Calculated properties

crystal, symmetry, case, method, remark, highest-frequency Γ mode without LO–TO splitting [cm-1]
Li2PdIn, No. 216, constrained to the Li2PdAl lattice, GGA-PBE, without LO-TO splitting, 434
NaTiO3, P4mm, -, GGA-PBEsol, without LO-TO splitting, 772
InGa3Se4, No. 156, -, r2SCAN+D3(BJ), without LO-TO splitting, 304
In2HfWO7, No. 8, -, PET-OMat-S (machine-learned potential), without LO-TO splitting, 889